DFT results

At the LAK on r2SCAN geometries level, an O atom (bonded to 1 Ga and 2 Zn; 3.74 Å from the defect) at an O vacancy (charge +2; the missing O was bonded to 1 Ga and 3 Zn; nearest metals Zn at 2.3 Å, Zn at 2.4 Å, Zn at 2.7 Å, Ga at 3.0 Å and Ga at 3.5 Å) in amorphous Ga-Zn-O with Ga:Zn = 1:2 (remark: such values missed their lab check; a learned potential made the glass) shows a ¹⁷O C_Q of -5.08 MHz.
At the r²SCAN level, an O atom (bonded to 2 In and 1 Ga; 2.89 Å from the defect) at an O vacancy holding one H (charge -1; as H on metal; the missing O was bonded to 1 In and 2 Ga; nearest metals Ga at 1.8 Å, In at 2.1 Å, Ga at 2.1 Å, Ga at 3.4 Å and Ga at 3.6 Å) in amorphous In-Ga-O with In:Ga = 1:5 (remark: such values missed their lab check; a learned potential made the glass; metals trap two of the electrons, and in HSE06 such forms are almost never as stable as charge +1) shows a ¹⁷O C_Q of 4.37 MHz and an EFG asymmetry parameter η of 0.43.
According to LAK on r2SCAN geometries, an O atom (bonded to 1 In, 1 Ga and 2 Zn; 3.12 Å from the defect) at an O vacancy holding two H (charge +2; as one H on metal and a hydroxyl; the missing O was bonded to 2 In and 2 Zn; nearest metals Zn at 1.9 Å, In at 2.2 Å, In at 2.5 Å, Zn at 2.6 Å and Ga at 3.3 Å) in amorphous oxide with a metal composition of In:Ga:Zn = 1:1:2 (remark: such values missed their lab check; a learned potential made the glass) has a ¹⁷O C_Q of -2.49 MHz.
According to r²SCAN, an O atom (of a hydroxyl; neighbours Zn at 2.07 Å (which has 4 O), Zn at 2.09 Å (4 O), Zn at 2.20 Å (4 O); H at 0.976 Å; 0.98 Å from the defect) at interstitial H (charge -1; as a hydroxyl; nearest metals Zn at 2.5 Å, Zn at 2.6 Å, Zn at 2.6 Å, In at 2.7 Å and In at 2.7 Å) in amorphous In-Zn-O with In:Zn = 1:2 (remark: such values missed their lab check; a learned potential made the glass; it may ionize in a larger cell; metals trap two of the electrons, and in HSE06 such forms are almost never as stable as charge +1; includes a lasting rearrangement of the glass) has a ¹⁷O C_Q of -5.89 MHz and an EFG asymmetry parameter η of 0.26.
At the r2SCAN with semicore states level, an O atom (bonded to 1 In and 2 Ga at 1.84 to 2.07 Å) in amorphous In-Ga-O with In:Ga = 2:1 (defect-free, quenched sample 6) (remark: such values missed their lab check; a learned potential made the glass) shows a ¹⁷O C_Q of 4.00 MHz.
According to HSE06 on r2SCAN geometries, an O atom (bonded to 1 In and 2 Ga; to 2 In and 2 Ga without the defect; 3.22 Å from the defect) at interstitial H (charge -1; as a hydroxyl; nearest metals Ga at 2.4 Å, In at 2.8 Å, In at 3.0 Å, In at 3.2 Å and Ga at 3.2 Å) in amorphous In-Ga-Zn oxide (In:Ga:Zn = 3:2:1) (remark: such values missed their lab check; a learned potential made the glass; it may ionize in a larger cell; metals trap two of the electrons, and in HSE06 such forms are almost never as stable as charge +1; includes a lasting rearrangement of the glass) has a ¹⁷O C_Q of 5.06 MHz.
At the r²SCAN level, an O atom (neighbours In at 2.15 Å (which has 6 O), In at 2.15 Å (6 O), In at 2.18 Å (5 O), In at 2.19 Å (5 O); 2.98 Å from the defect) at an O vacancy holding one H (charge +1; as H on metal; the missing O was bonded to 2 In and 2 Zn; nearest metals Zn at 2.0 Å, In at 2.3 Å, In at 2.3 Å, Zn at 3.0 Å and Zn at 3.1 Å) in amorphous oxide with a metal composition of In:Ga:Zn = 2:1:3 (remark: such values missed their lab check; a learned potential made the glass) shows a ¹⁷O C_Q of 1.93 MHz and an EFG asymmetry parameter η of 0.80.
At the HSE06 on r2SCAN geometries level, an O atom (bonded to 2 In and 2 Zn; 3.13 Å from the defect) at interstitial H (charge -1; as a hydroxyl; nearest metals In at 2.5 Å, In at 2.7 Å, In at 2.8 Å, In at 2.8 Å and In at 3.1 Å) in amorphous In-Zn oxide (In:Zn = 1:1) (remark: such values missed their lab check; a learned potential made the glass; it may ionize in a larger cell; metals trap two of the electrons, and in HSE06 such forms are almost never as stable as charge +1) shows a ¹⁷O C_Q of 2.25 MHz.